Simulation summary

[r2SCAN+U+rVV10] MnSn5Br12 (C2/m): first-neighbor distance r(Mn–Br) = 2.72 Å, first-neighbor distance r(Sn–Br) = 2.97 Å